Relaxed structures from a DFT study of N2O adsorbed on Ru(0001) precovered with 2.0 CH2CHCHCH2 per nm²

They can include metastable forms and reference structures, such as a clean host or a free molecule. Learned potentials proposed many of the starting structures, and made any amorphous part.

A slab (C8H12N2ORu64), relaxed in rev-vdW-DF2 with the first 32 atoms held:
87
Lattice="10.8425 0 0 -5.4212 9.3898 0 0 0 22.5" pbc="T T F"
Ru 0 1.565 6
Ru 2.711 1.565 6
Ru 5.421 1.565 6
Ru 8.132 1.565 6
Ru -1.355 3.912 6
Ru 1.355 3.912 6
Ru 4.066 3.912 6
Ru 6.777 3.912 6
Ru -2.711 6.26 6
Ru 0 6.26 6
Ru 2.711 6.26 6
Ru 5.421 6.26 6
Ru -4.066 8.607 6
Ru -1.355 8.607 6
Ru 1.355 8.607 6
Ru 4.066 8.607 6
Ru 1.355 0.783 8.138
Ru 4.066 0.783 8.138
Ru 6.777 0.783 8.138
Ru 9.487 0.783 8.138
Ru 0 3.13 8.138
Ru 2.711 3.13 8.138
Ru 5.421 3.13 8.138
Ru 8.132 3.13 8.138
Ru -1.355 5.477 8.138
Ru 1.355 5.477 8.138
Ru 4.066 5.477 8.138
Ru 6.777 5.477 8.138
Ru -2.711 7.825 8.138
Ru 0 7.825 8.138
Ru 2.711 7.825 8.138
Ru 5.421 7.825 8.138
Ru 5.432 1.56 10.229
Ru -0.004 1.565 10.264
Ru 2.71 1.568 10.282
Ru 8.13 1.551 10.279
Ru -1.333 3.916 10.25
Ru 1.355 3.904 10.297
Ru 4.059 3.909 10.278
Ru 6.793 3.924 10.259
Ru 2.716 6.249 10.261
Ru -2.712 6.269 10.263
Ru 0.015 6.25 10.277
Ru 5.421 6.26 10.273
Ru -4.065 8.601 10.281
Ru -1.349 8.584 10.27
Ru 1.345 8.62 10.285
Ru 4.067 8.61 10.281
Ru 3.984 0.723 12.344
Ru 1.367 0.761 12.317
Ru 9.477 0.794 12.333
Ru 5.42 3.18 12.304
Ru -1.39 5.516 12.338
Ru 1.357 5.486 12.336
Ru 4.087 5.478 12.321
Ru 6.805 5.49 12.323
Ru -0.015 7.766 12.343
Ru -2.686 7.859 12.328
Ru 6.744 0.818 12.39
Ru 0.034 3.121 12.391
Ru 2.762 3.112 12.396
Ru 8.157 3.153 12.355
Ru 5.445 7.832 12.392
Ru 2.679 7.87 12.376
N 5.228 1.587 13.646
C -2.608 4.593 14.177
C 1.562 7.002 14.192
N 4.898 2.729 14.332
C 4.087 7.037 14.321
O 3.529 2.931 14.351
H -1.714 5.236 14.414
H 1.591 5.889 14.388
H 4.076 5.912 14.39
C -1.207 2.501 14.462
C 8.357 3.174 14.479
C 2.811 7.691 14.493
C 0.079 3.124 14.563
H 7.323 5.073 14.586
C 5.351 7.68 14.57
H 9.587 1.414 14.659
H 0.66 7.444 14.652
H 0.905 2.501 14.919
H 7.507 2.663 14.939
H 0.108 4.146 14.956
H 6.159 7.054 14.957
H 5.317 8.67 15.038
H 2.775 8.631 15.054

A slab (C8H12N2ORu64), relaxed in rev-vdW-DF2 with the first 32 atoms held:
87
Lattice="10.8425 0 0 -5.4212 9.3898 0 0 0 22.5" pbc="T T F"
Ru 0 1.565 6
Ru 2.711 1.565 6
Ru 5.421 1.565 6
Ru 8.132 1.565 6
Ru -1.355 3.912 6
Ru 1.355 3.912 6
Ru 4.066 3.912 6
Ru 6.777 3.912 6
Ru -2.711 6.26 6
Ru 0 6.26 6
Ru 2.711 6.26 6
Ru 5.421 6.26 6
Ru -4.066 8.607 6
Ru -1.355 8.607 6
Ru 1.355 8.607 6
Ru 4.066 8.607 6
Ru 1.355 0.783 8.138
Ru 4.066 0.783 8.138
Ru 6.777 0.783 8.138
Ru 9.487 0.783 8.138
Ru 0 3.13 8.138
Ru 2.711 3.13 8.138
Ru 5.421 3.13 8.138
Ru 8.132 3.13 8.138
Ru -1.355 5.477 8.138
Ru 1.355 5.477 8.138
Ru 4.066 5.477 8.138
Ru 6.777 5.477 8.138
Ru -2.711 7.825 8.138
Ru 0 7.825 8.138
Ru 2.711 7.825 8.138
Ru 5.421 7.825 8.138
Ru 2.717 1.553 10.249
Ru 5.441 6.261 10.242
Ru 0.012 1.558 10.27
Ru 5.426 1.55 10.255
Ru 8.126 1.565 10.281
Ru -1.353 3.908 10.289
Ru 1.347 3.91 10.261
Ru 4.067 3.895 10.259
Ru 6.781 3.92 10.291
Ru -2.717 6.259 10.29
Ru 0.007 6.261 10.261
Ru 2.695 6.257 10.266
Ru -4.046 8.607 10.278
Ru -1.342 8.587 10.277
Ru 1.362 8.606 10.271
Ru 4.072 8.6 10.278
Ru 4.069 0.774 12.312
Ru 6.815 0.768 12.316
Ru 9.47 0.788 12.323
Ru -0.007 3.079 12.337
Ru 8.141 3.109 12.328
Ru 1.344 5.471 12.311
Ru 4.022 5.462 12.3
Ru -2.675 7.867 12.324
Ru 5.431 7.927 12.349
Ru 1.335 0.765 12.354
Ru 2.683 3.148 12.363
Ru 5.448 3.09 12.376
Ru -1.395 5.417 12.435
Ru 6.742 5.493 12.391
Ru 2.755 7.805 12.394
Ru 0.004 7.856 12.429
N 5.302 6.425 13.649
C 1.52 2.32 14.193
H 3.981 1.202 14.345
C 4.039 2.329 14.3
N 4.148 6.121 14.326
O 3.279 7.196 14.348
H 1.514 1.213 14.412
C 5.328 2.923 14.545
C 2.777 3.004 14.478
C -0.785 5.863 14.504
C -0.863 7.317 14.471
H 0.621 2.776 14.649
C -1.959 5.052 14.555
H -1.866 7.75 14.643
C 0.278 8.151 14.611
H 0.187 5.435 14.788
H -2.907 5.526 14.831
H 6.112 2.256 14.918
H -1.861 4.02 14.903
H 1.225 7.702 14.924
H 0.131 9.181 14.948
H 5.325 3.917 15.006
H 2.777 3.967 14.999

A slab (C8H12N2ORu64), relaxed in rev-vdW-DF2 with the first 32 atoms held:
87
Lattice="10.8425 0 0 -5.4212 9.3898 0 0 0 22.5" pbc="T T F"
Ru 0 1.565 6
Ru 2.711 1.565 6
Ru 5.421 1.565 6
Ru 8.132 1.565 6
Ru -1.355 3.912 6
Ru 1.355 3.912 6
Ru 4.066 3.912 6
Ru 6.777 3.912 6
Ru -2.711 6.26 6
Ru 0 6.26 6
Ru 2.711 6.26 6
Ru 5.421 6.26 6
Ru -4.066 8.607 6
Ru -1.355 8.607 6
Ru 1.355 8.607 6
Ru 4.066 8.607 6
Ru 1.355 0.783 8.138
Ru 4.066 0.783 8.138
Ru 6.777 0.783 8.138
Ru 9.487 0.783 8.138
Ru 0 3.13 8.138
Ru 2.711 3.13 8.138
Ru 5.421 3.13 8.138
Ru 8.132 3.13 8.138
Ru -1.355 5.477 8.138
Ru 1.355 5.477 8.138
Ru 4.066 5.477 8.138
Ru 6.777 5.477 8.138
Ru -2.711 7.825 8.138
Ru 0 7.825 8.138
Ru 2.711 7.825 8.138
Ru 5.421 7.825 8.138
Ru 0.01 6.252 10.247
Ru 5.442 6.266 10.235
Ru -0.004 1.564 10.27
Ru 2.727 1.571 10.267
Ru 5.425 1.557 10.261
Ru 8.136 1.559 10.257
Ru -1.359 3.912 10.272
Ru 1.356 3.905 10.287
Ru 4.074 3.892 10.27
Ru 6.771 3.932 10.289
Ru -2.726 6.245 10.292
Ru 2.699 6.257 10.275
Ru -4.045 8.62 10.256
Ru -1.333 8.607 10.258
Ru 1.36 8.602 10.286
Ru 4.066 8.596 10.284
Ru 1.354 0.773 12.297
Ru 6.779 0.799 12.325
Ru 9.516 0.76 12.332
Ru 2.721 3.144 12.314
Ru 5.409 3.088 12.339
Ru 4.023 5.449 12.325
Ru -1.372 5.486 12.333
Ru 1.346 5.45 12.334
Ru -2.706 7.841 12.327
Ru 5.447 7.94 12.338
Ru 4.028 0.794 12.405
Ru 0.018 3.114 12.384
Ru 8.1 3.169 12.378
Ru 6.745 5.512 12.414
Ru 0.021 7.824 12.385
Ru 2.767 7.798 12.391
N 5.307 6.441 13.649
C 6.977 2.308 14.166
C -0.076 6.448 14.151
H 9.444 1.15 14.344
C 9.495 2.282 14.293
O 3.313 7.288 14.347
C -1.381 8.594 14.324
H 6.971 1.192 14.363
H -1.023 5.861 14.357
N 4.16 6.192 14.352
H -2.327 7.973 14.357
C 8.24 2.964 14.491
C -0.151 7.861 14.503
C 3.872 0.61 14.58
H 6.08 2.775 14.617
C -0.053 2.861 14.553
H 0.806 5.918 14.567
H 2.885 0.92 14.933
H 0.722 2.169 14.897
H 4.695 1.118 15.093
H -0.037 3.821 15.081
H 8.226 3.894 15.067
H 0.676 8.314 15.057

A slab (C8H12N2ORu64), relaxed in rev-vdW-DF2 with the first 32 atoms held:
87
Lattice="10.8425 0 0 -5.4212 9.3898 0 0 0 22.5" pbc="T T F"
Ru 0 1.565 6
Ru 2.711 1.565 6
Ru 5.421 1.565 6
Ru 8.132 1.565 6
Ru -1.355 3.912 6
Ru 1.355 3.912 6
Ru 4.066 3.912 6
Ru 6.777 3.912 6
Ru -2.711 6.26 6
Ru 0 6.26 6
Ru 2.711 6.26 6
Ru 5.421 6.26 6
Ru -4.066 8.607 6
Ru -1.355 8.607 6
Ru 1.355 8.607 6
Ru 4.066 8.607 6
Ru 1.355 0.783 8.138
Ru 4.066 0.783 8.138
Ru 6.777 0.783 8.138
Ru 9.487 0.783 8.138
Ru 0 3.13 8.138
Ru 2.711 3.13 8.138
Ru 5.421 3.13 8.138
Ru 8.132 3.13 8.138
Ru -1.355 5.477 8.138
Ru 1.355 5.477 8.138
Ru 4.066 5.477 8.138
Ru 6.777 5.477 8.138
Ru -2.711 7.825 8.138
Ru 0 7.825 8.138
Ru 2.711 7.825 8.138
Ru 5.421 7.825 8.138
Ru 5.441 1.55 10.24
Ru -1.371 3.911 10.227
Ru 0.016 1.56 10.258
Ru 2.713 1.556 10.269
Ru 8.147 1.555 10.288
Ru 1.359 3.904 10.268
Ru 4.07 3.881 10.259
Ru 6.77 3.922 10.285
Ru -2.712 6.249 10.29
Ru 2.705 6.247 10.266
Ru -0.002 6.257 10.274
Ru 5.435 6.258 10.251
Ru -4.043 8.607 10.253
Ru -1.35 8.608 10.257
Ru 1.359 8.59 10.296
Ru 4.069 8.615 10.284
Ru 1.35 0.74 12.32
Ru 6.78 0.773 12.323
Ru 2.704 3.134 12.303
Ru 5.414 3.085 12.311
Ru 8.118 3.136 12.328
Ru -1.357 5.444 12.324
Ru 1.346 5.44 12.312
Ru 4.033 5.399 12.338
Ru -2.712 7.811 12.323
Ru 5.433 7.849 12.326
Ru 4.053 0.782 12.406
Ru 9.479 0.772 12.425
Ru 0.005 3.13 12.384
Ru 6.731 5.474 12.395
Ru 0.001 7.758 12.432
Ru 2.749 7.766 12.373
N 4.335 6.992 13.76
C -1.321 3.74 14.144
C 5.313 1.25 14.199
H 6.352 0.834 14.339
H 8.492 3.311 14.349
O 6.061 5.653 14.34
N 4.684 5.875 14.386
C 4.24 0.322 14.498
C -0.324 1.442 14.485
C -0.19 2.89 14.491
C -0.961 8.265 14.473
C 9.283 0.734 14.598
H 5.249 2.256 14.647
H -1.302 4.772 14.553
C 0.313 7.626 14.595
H 0.601 0.882 14.704
H -1.855 7.664 14.707
H 1.172 8.21 14.935
H 3.915 9.089 14.943
H 8.42 1.291 14.972
H 0.659 3.322 15.028
H 0.327 6.593 14.955
H 3.372 0.682 15.057

A slab (C8H12N2ORu64), relaxed in rev-vdW-DF2 with the first 32 atoms held:
87
Lattice="10.8425 0 0 -5.4212 9.3898 0 0 0 22.5" pbc="T T F"
Ru 0 1.565 6
Ru 2.711 1.565 6
Ru 5.421 1.565 6
Ru 8.132 1.565 6
Ru -1.355 3.912 6
Ru 1.355 3.912 6
Ru 4.066 3.912 6
Ru 6.777 3.912 6
Ru -2.711 6.26 6
Ru 0 6.26 6
Ru 2.711 6.26 6
Ru 5.421 6.26 6
Ru -4.066 8.607 6
Ru -1.355 8.607 6
Ru 1.355 8.607 6
Ru 4.066 8.607 6
Ru 1.355 0.783 8.138
Ru 4.066 0.783 8.138
Ru 6.777 0.783 8.138
Ru 9.487 0.783 8.138
Ru 0 3.13 8.138
Ru 2.711 3.13 8.138
Ru 5.421 3.13 8.138
Ru 8.132 3.13 8.138
Ru -1.355 5.477 8.138
Ru 1.355 5.477 8.138
Ru 4.066 5.477 8.138
Ru 6.777 5.477 8.138
Ru -2.711 7.825 8.138
Ru 0 7.825 8.138
Ru 2.711 7.825 8.138
Ru 5.421 7.825 8.138
Ru 5.433 1.543 10.244
Ru 8.129 1.547 10.286
Ru 0.002 1.562 10.282
Ru 2.714 1.554 10.262
Ru -1.337 3.901 10.268
Ru 1.367 3.91 10.282
Ru 4.067 3.922 10.259
Ru 6.795 3.911 10.261
Ru 0.021 6.242 10.287
Ru -2.697 6.258 10.259
Ru 2.725 6.261 10.263
Ru 5.43 6.256 10.265
Ru -4.062 8.592 10.265
Ru -1.363 8.578 10.275
Ru 1.349 8.618 10.26
Ru 4.07 8.608 10.282
Ru 3.997 0.729 12.319
Ru 1.337 0.781 12.311
Ru 9.482 0.793 12.327
Ru 0.023 3.076 12.327
Ru 8.19 3.129 12.34
Ru 5.415 3.159 12.3
Ru -1.342 5.446 12.318
Ru 4.064 5.484 12.321
Ru 0.01 7.785 12.329
Ru 5.418 7.843 12.328
Ru 6.776 0.812 12.411
Ru 2.754 3.071 12.376
Ru 1.356 5.4 12.424
Ru 6.781 5.458 12.364
Ru -2.694 7.838 12.395
Ru 2.712 7.846 12.414
N 5.202 1.586 13.651
C 8.026 4.777 14.191
N 4.857 2.726 14.327
O 3.481 2.893 14.342
C 1.487 8.183 14.262
H -1.829 5.241 14.437
C 2.408 5.822 14.404
H 0.442 7.763 14.354
C 6.852 5.587 14.488
C -3.925 7.028 14.47
C 2.574 7.271 14.499
H 7.997 3.739 14.581
C 1.157 5.142 14.578
H 3.313 5.215 14.598
C -2.731 7.817 14.568
H 5.96 7.549 14.663
H 1.538 9.167 14.742
H 1.205 4.097 14.899
H 5.979 5.101 14.931
H -2.861 8.842 14.929
H 0.327 5.708 15.009
H -1.841 7.327 14.974
H 3.444 7.639 15.053

A slab (C8H12N2ORu64), relaxed in rev-vdW-DF2 with the first 32 atoms held:
87
Lattice="10.8425 0 0 -5.4212 9.3898 0 0 0 22.5" pbc="T T F"
Ru 0 1.565 6
Ru 2.711 1.565 6
Ru 5.421 1.565 6
Ru 8.132 1.565 6
Ru -1.355 3.912 6
Ru 1.355 3.912 6
Ru 4.066 3.912 6
Ru 6.777 3.912 6
Ru -2.711 6.26 6
Ru 0 6.26 6
Ru 2.711 6.26 6
Ru 5.421 6.26 6
Ru -4.066 8.607 6
Ru -1.355 8.607 6
Ru 1.355 8.607 6
Ru 4.066 8.607 6
Ru 1.355 0.783 8.138
Ru 4.066 0.783 8.138
Ru 6.777 0.783 8.138
Ru 9.487 0.783 8.138
Ru 0 3.13 8.138
Ru 2.711 3.13 8.138
Ru 5.421 3.13 8.138
Ru 8.132 3.13 8.138
Ru -1.355 5.477 8.138
Ru 1.355 5.477 8.138
Ru 4.066 5.477 8.138
Ru 6.777 5.477 8.138
Ru -2.711 7.825 8.138
Ru 0 7.825 8.138
Ru 2.711 7.825 8.138
Ru 5.421 7.825 8.138
Ru 6.792 3.901 10.235
Ru 1.352 8.618 10.227
Ru 8.154 1.548 10.287
Ru 0.006 1.565 10.282
Ru 2.725 1.557 10.266
Ru 5.426 1.574 10.278
Ru -1.346 3.917 10.27
Ru 1.363 3.914 10.269
Ru 4.087 3.91 10.273
Ru -2.711 6.26 10.252
Ru 0.004 6.26 10.267
Ru 2.723 6.256 10.272
Ru 5.436 6.26 10.274
Ru -4.058 8.606 10.282
Ru -1.342 8.6 10.277
Ru 4.08 8.594 10.257
Ru 1.411 0.802 12.318
Ru 4.062 0.793 12.323
Ru 6.771 0.775 12.337
Ru 0.039 3.139 12.315
Ru 2.721 3.138 12.319
Ru 5.412 3.125 12.336
Ru 8.135 3.126 12.318
Ru 1.389 5.455 12.309
Ru 4.058 5.457 12.314
Ru 0.024 7.843 12.316
Ru 5.452 7.837 12.337
Ru -2.69 7.858 12.326
Ru 9.548 0.817 12.43
Ru -1.299 5.504 12.439
Ru 6.775 5.481 12.404
Ru 2.712 7.811 12.39
C 6.995 4.118 14.173
C 1.697 8.659 14.197
H 7.87 3.411 14.311
H 6.971 0.382 14.354
C 4.206 8.993 14.411
C 7.27 5.503 14.5
C -2.208 6.027 14.491
C 3.023 8.139 14.476
C 9.624 1.026 14.593
H 6.09 3.667 14.617
C -1.017 5.242 14.595
H 0.847 8.12 14.648
H 5.164 8.469 14.603
H -2.13 7.097 14.739
H -0.288 1.485 14.937
H -1.094 4.199 14.917
H 8.721 1.475 15.017
H -0.118 5.747 14.961
H 3.114 7.194 15.018
H 6.522 6.068 15.065
N 1.78 2.792 15.928
N 2.081 3.884 16.008
O 2.397 5.031 16.066

A slab (C8H12N2ORu64), relaxed in rev-vdW-DF2 with the first 32 atoms held:
87
Lattice="10.8425 0 0 -5.4212 9.3898 0 0 0 25" pbc="T T F"
Ru 0 1.565 6
Ru 2.711 1.565 6
Ru 5.421 1.565 6
Ru 8.132 1.565 6
Ru -1.355 3.912 6
Ru 1.355 3.912 6
Ru 4.066 3.912 6
Ru 6.777 3.912 6
Ru -2.711 6.26 6
Ru 0 6.26 6
Ru 2.711 6.26 6
Ru 5.421 6.26 6
Ru -4.066 8.607 6
Ru -1.355 8.607 6
Ru 1.355 8.607 6
Ru 4.066 8.607 6
Ru 1.355 0.783 8.138
Ru 4.066 0.783 8.138
Ru 6.777 0.783 8.138
Ru 9.487 0.783 8.138
Ru 0 3.13 8.138
Ru 2.711 3.13 8.138
Ru 5.421 3.13 8.138
Ru 8.132 3.13 8.138
Ru -1.355 5.477 8.138
Ru 1.355 5.477 8.138
Ru 4.066 5.477 8.138
Ru 6.777 5.477 8.138
Ru -2.711 7.825 8.138
Ru 0 7.825 8.138
Ru 2.711 7.825 8.138
Ru 5.421 7.825 8.138
Ru 0.009 1.552 10.253
Ru 2.71 1.562 10.274
Ru 5.433 1.568 10.265
Ru 8.14 1.555 10.264
Ru -1.353 3.907 10.261
Ru 1.357 3.908 10.27
Ru 4.067 3.895 10.285
Ru 6.788 3.909 10.284
Ru 0.008 6.25 10.264
Ru 2.72 6.247 10.252
Ru -2.699 6.263 10.264
Ru 5.421 6.258 10.274
Ru -4.065 8.591 10.285
Ru -1.344 8.604 10.284
Ru 1.358 8.602 10.261
Ru 4.068 8.603 10.271
Ru 1.397 0.745 12.338
Ru 4.099 0.769 12.318
Ru 6.749 0.805 12.318
Ru 9.462 0.805 12.339
Ru 5.452 3.125 12.326
Ru 8.119 3.122 12.348
Ru 4.107 5.44 12.336
Ru -1.383 5.5 12.318
Ru 1.329 5.501 12.338
Ru 6.81 5.465 12.317
Ru -2.679 7.821 12.325
Ru -0.013 7.816 12.35
Ru 2.739 3.119 12.386
Ru -0.019 3.155 12.383
Ru 2.693 7.85 12.381
Ru 5.45 7.813 12.388
C -1.15 2.285 14.179
C 1.558 6.974 14.179
H 1.357 1.15 14.333
C 1.377 2.284 14.282
H 4.059 5.836 14.327
C 4.084 6.971 14.284
H 9.682 1.168 14.369
H 1.547 5.857 14.367
C 0.112 2.945 14.496
C 2.82 7.634 14.495
H 8.798 2.744 14.637
C 2.659 2.886 14.552
H 0.664 7.428 14.642
C 5.369 7.568 14.554
H 3.45 2.214 14.899
H 6.158 6.887 14.891
H 0.095 3.873 15.075
H 2.649 3.85 15.074
H 5.369 8.528 15.082
H 2.803 8.562 15.076
N -2.769 9.121 16.498
O -1.333 7.295 16.604
N -2.069 8.229 16.555

A slab (C8H12N2ORu64), relaxed in rev-vdW-DF2 with the first 32 atoms held:
87
Lattice="10.8425 0 0 -5.4212 9.3898 0 0 0 25" pbc="T T F"
Ru 0 1.565 6
Ru 2.711 1.565 6
Ru 5.421 1.565 6
Ru 8.132 1.565 6
Ru -1.355 3.912 6
Ru 1.355 3.912 6
Ru 4.066 3.912 6
Ru 6.777 3.912 6
Ru -2.711 6.26 6
Ru 0 6.26 6
Ru 2.711 6.26 6
Ru 5.421 6.26 6
Ru -4.066 8.607 6
Ru -1.355 8.607 6
Ru 1.355 8.607 6
Ru 4.066 8.607 6
Ru 1.355 0.783 8.138
Ru 4.066 0.783 8.138
Ru 6.777 0.783 8.138
Ru 9.487 0.783 8.138
Ru 0 3.13 8.138
Ru 2.711 3.13 8.138
Ru 5.421 3.13 8.138
Ru 8.132 3.13 8.138
Ru -1.355 5.477 8.138
Ru 1.355 5.477 8.138
Ru 4.066 5.477 8.138
Ru 6.777 5.477 8.138
Ru -2.711 7.825 8.138
Ru 0 7.825 8.138
Ru 2.711 7.825 8.138
Ru 5.421 7.825 8.138
Ru 2.712 1.548 10.284
Ru 0.003 1.561 10.271
Ru 5.432 1.562 10.284
Ru 8.135 1.559 10.261
Ru -1.347 3.902 10.264
Ru 1.364 3.9 10.252
Ru 4.065 3.91 10.273
Ru 6.789 3.916 10.264
Ru 5.423 6.243 10.284
Ru -2.699 6.257 10.284
Ru 0.002 6.254 10.261
Ru 2.713 6.256 10.271
Ru -4.067 8.605 10.273
Ru -1.343 8.611 10.264
Ru 1.363 8.598 10.264
Ru 4.075 8.595 10.253
Ru 4.097 0.778 12.325
Ru 6.765 0.774 12.348
Ru 2.751 3.093 12.336
Ru 5.454 3.117 12.316
Ru -0.025 3.153 12.34
Ru 8.105 3.152 12.317
Ru -1.366 5.468 12.349
Ru 6.808 5.473 12.325
Ru -2.678 7.812 12.316
Ru -0.028 7.847 12.317
Ru 2.685 7.848 12.338
Ru 5.462 7.788 12.337
Ru 1.385 0.771 12.383
Ru 9.47 0.807 12.383
Ru 1.338 5.504 12.38
Ru 4.096 5.467 12.384
C 0.205 4.629 14.178
C 2.909 9.327 14.176
H 2.703 3.491 14.314
C 2.732 4.627 14.279
H 5.412 8.179 14.328
C 5.437 9.313 14.283
H 0.196 3.512 14.37
H 2.893 8.209 14.362
C 9.596 0.589 14.497
C 1.468 5.288 14.493
H 7.438 0.397 14.639
C 1.3 0.524 14.551
H -0.688 5.086 14.642
C 4.017 5.222 14.553
H 4.812 4.547 14.887
H -3.328 9.24 14.892
H 1.284 1.486 15.075
H 9.584 1.515 15.079
H 1.452 6.213 15.077
H 4.011 6.184 15.08
N 4.376 2.355 16.906
N 3.287 2.649 17.038
O 2.145 2.961 17.164
